compound  symmetry  functional  result
VRe  Pm-3m  r2SCAN  average Bader volume per V atom 9.0 Å3; average Bader volume per Re atom 18.6 Å3
Y2Pd2Pt4Si  I4/mmm  r2SCAN  average Bader volume per Y atom 13.9 Å3; average Bader volume per Pd atom 18.4 Å3; average Bader volume per Pt atom 22.0 Å3; average Bader volume per Si atom 7.0 Å3
Li2YAtO6  R-3  r2SCAN  average Bader volume per Li atom 3.1 Å3; average Bader volume per Y atom 12.8 Å3; average Bader volume per At atom 11.0 Å3; average Bader volume per O atom 15.5 Å3
Y6Ni2In  Immm  r2SCAN  average Bader volume per Y atom 21.9 Å3; average Bader volume per Ni atom 27.9 Å3; average Bader volume per In atom 44.6 Å3
TlBiCdSe3  P21/m  r2SCAN+rVV10  average Bader volume per Tl atom 30.8 Å3; average Bader volume per Bi atom 24.0 Å3; average Bader volume per Cd atom 19.4 Å3; average Bader volume per Se atom 33.5 Å3
Pd2Pt5Ag  Pbam  r2SCAN  average Bader volume per Pd atom 14.0 Å3; average Bader volume per Pt atom 16.2 Å3; average Bader volume per Ag atom 13.8 Å3
Ca2TiPd3Sb4  P-4m2  r2SCAN  average Bader volume per Ca atom 15.2 Å3; average Bader volume per Ti atom 13.1 Å3; average Bader volume per Pd atom 23.7 Å3; average Bader volume per Sb atom 28.6 Å3
LaPd3Al5  Cmcm  r2SCAN  average Bader volume per La atom 24.1 Å3; average Bader volume per Pd atom 31.4 Å3; average Bader volume per Al atom 9.6 Å3